Calculated properties

Sr2Y3Sn4 (P2_1/c)
functional: r²SCAN
K0: 52 GPa

La4N (Pm-3m)
functional: r2SCAN+rVV10
K0: 47 GPa

manganese phosphorus trisulfide (C2/m)
functional: r2SCAN+rVV10
K0: 32 GPa

Pr2WC2 (P42/mnm)
functional: r²SCAN
K0: 133 GPa

Ti3Se4 (P63/m)
functional: r²SCAN
K0: 56 GPa

Fe2Co (Cmmm)
functional: r²SCAN
K0: 199 GPa

Mg4Rh3Ag (I4/mmm)
functional: r²SCAN
K0: 112 GPa

Hf2CrRh (P4/mmm)
functional: r²SCAN
K0: 161 GPa

Ce2AlGe6 (C2/m)
functional: r²SCAN
K0: 73 GPa

Ag2SbTe2 (P-1)
functional: r2SCAN+rVV10
K0: 33 GPa

Sc4MgGa3 (R-3m)
functional: r²SCAN
K0: 76 GPa

Ca2MnIr3 (R-3m)
functional: r²SCAN
K0: 137 GPa

Gd2Au5Al10Si2 (I4/mmm)
functional: r²SCAN
K0: 113 GPa

PtCr2Te6 (P-31m)
functional: r2SCAN+rVV10
K0: 39 GPa

Yb2Pd2In (P4/mbm)
functional: r²SCAN
K0: 77 GPa

Ba2MgZn3Sn4 (P-4m2)
functional: r²SCAN
K0: 48 GPa

silver(II) fluorosulfate (P-1)
functional: r2SCAN+rVV10
K0: 20 GPa

Y3NiGa5 (P-62m)
functional: r²SCAN
K0: 91 GPa

zinc metagermanate (Amm2)
functional: r²SCAN
K0: 102 GPa

MgPtF6 (R-3)
functional: r²SCAN
K0: 37 GPa

CaIr (P6_3/mmc)
functional: r²SCAN
K0: 85 GPa

Ca2Ir2Sn (C2/c)
functional: r²SCAN
K0: 88 GPa

Pb3SnTe4 (P4/mmm)
functional: r2SCAN+rVV10
K0: 45 GPa

Mg3Rh4Sb (R-3m)
functional: r²SCAN
K0: 147 GPa

Sr2AgSi3 (Fmmm)
functional: r²SCAN
K0: 62 GPa

Sc3AuN (Imma)
functional: r²SCAN
K0: 129 GPa

TiTa2Pt (P4_2/mmc)
functional: r²SCAN
K0: 220 GPa

Ge3As2P (C2/m)
functional: r2SCAN+rVV10
K0: 33 GPa

BiZr2Se6 (C2/m)
functional: r2SCAN+rVV10
K0: 35 GPa

rubidium barium phosphate (Pnma)
functional: r²SCAN
K0: 59 GPa

La2Ir4ZnGe3 (P-4m2)
functional: r²SCAN
K0: 158 GPa

SrIrAuGa2 (P4/nmm)
functional: r²SCAN
K0: 100 GPa